Computed values

Calculations on Al9CoNi5 in R3 with PET-OMat-S (machine-learned potential) yield a formation enthalpy of -0.6 eV per atom. Calculations on BrCl3CsGeRb in Amm2 with GGA-PBEsol yield a formation enthalpy of -1.5 eV per atom. With rVV10, we obtain for Ga2STe in P63mc a formation enthalpy of -0.5 eV per atom. With BEEF-vdW, we obtain for AuCsH3 in I4/mmm (remark: doubtful: it includes the strain energy of another functional's geometry) a formation enthalpy of -0.2 eV per atom. Calculations on Ag3AuMg2Sr2Zn2 in C2 with optB88-vdW (remark: doubtful: it includes the strain energy of another functional's geometry) yield a formation enthalpy of -0.4 eV per atom. Calculations on CuCdHgAlSe4 in I-4 with DFT-LDA yield a formation enthalpy of -0.5 eV per atom. With BEEF-vdW, we obtain for Fe5Ge3RuTi3 in Imm2 a formation enthalpy of -0.5 eV per atom. Calculations on InSr4Zn in P4/mmm with HSE (remark: doubtful: it includes the strain energy of another functional's geometry) yield a formation enthalpy of -0.2 eV per atom. With r2SCAN+SOC, we obtain for Br2Cl4Cs2Sn in I4/mmm (remark: doubtful: it includes the strain energy of another functional's geometry) a formation enthalpy of -1.7 eV per atom. With r²SCAN, we obtain for S2Sc2Se in Immm a formation enthalpy of -2.1 eV per atom. Calculations on AgSi2SrZn in I-4m2 with BLYP (remark: doubtful: it includes the strain energy of another functional's geometry) yield a formation enthalpy of -0.2 eV per atom. Calculations on BaTe4U in C2/m with r²SCAN (remark: doubtful) yield a formation enthalpy of -1.3 eV per atom. With r²SCAN, we obtain for LiCuGa2Se4 in I-42m a formation enthalpy of -0.8 eV per atom. With r²SCAN, we obtain for AsCo2PSr in I4mm (remark: doubtful: it includes the strain energy of another functional's geometry) a formation enthalpy of -0.7 eV per atom. Calculations on ScTe2 in Immm with BEEF-vdW (remark: doubtful: it includes the strain energy of another functional's geometry) yield a formation enthalpy of -0.9 eV per atom. Measurements on GaSe (phase not stated) find a formation enthalpy of -35 kcal/mol, or -0.759 eV/atom (298 K, combustion calorimetry). With r2SCAN+D3(BJ), we obtain for 4H-gallium(II) selenide a formation enthalpy of -0.7 eV per atom. Calculations on cesium tetrafluoroarsenate(III) (CsAsF4) in C2 with r2SCAN+SOC (remark: doubtful: it includes the strain energy of another functional's geometry) yield a formation enthalpy of -2.6 eV per atom. With optB88-vdW, we obtain for AsTe2Tl in R3m (remark: doubtful: it includes the strain energy of another functional's geometry) a formation enthalpy of -0.1 eV per atom. Calculations on Al4AsBiNSb in Pm with GGA-PBEsol yield a formation enthalpy of -0.2 eV per atom. With PET-OMat-S (machine-learned potential), we obtain for CoGe2Ir in P4/mmm a formation enthalpy of 0.0 eV per atom. With PET-OMat-S (machine-learned potential), we obtain for Bi8PdRh2Zn in I4/mmm a formation enthalpy of -0.1 eV per atom. With HSE, we obtain for CuGa2LaPt4 in R-3m (remark: doubtful: it includes the strain energy of another functional's geometry) a formation enthalpy of -0.9 eV per atom. With r²SCAN, we obtain for Au3In8Pd2 in Cmmm a formation enthalpy of -0.3 eV per atom. Calculations on Ge2SiSnTe8 in P-4 with MACE-MPA-0+D3(BJ) (machine-learned potential) yield a formation enthalpy of 0.0 eV per atom. Calculations on AlAuCuMn in F-43m with r²SCAN (remark: doubtful: it includes the strain energy of another functional's geometry) yield a formation enthalpy of -0.3 eV per atom. Calculations on Pt6SiY2 in C2/m with HSE (remark: doubtful: it includes the strain energy of another functional's geometry) yield a formation enthalpy of -1.2 eV per atom. Calculations on Cd4HgS2TeSe2 in Cm with GGA-PBEsol yield a formation enthalpy of -0.5 eV per atom. With PET-MAD-S 1.6 (machine-learned potential), we obtain for Au5BiS4 in P-1 a formation enthalpy of -0.1 eV per atom. With r2SCAN+rVV10, we obtain for GeSi3TiZr in C2 (remark: doubtful: it includes the strain energy of another functional's geometry) a formation enthalpy of -0.5 eV per atom. Calculations on Sn2GeN4 in Imma with DFT-LDA (remark: doubtful: it includes the strain energy of another functional's geometry) yield a formation enthalpy of -0.1 eV per atom. Calculations on NbRuTa2 in Fm-3m with HSE (remark: doubtful: it includes the strain energy of another functional's geometry) yield a formation enthalpy of -0.4 eV per atom. Calculations on Hg3Se4Zn in I-42m with SCAN+rVV10 yield a formation enthalpy of -0.3 eV per atom.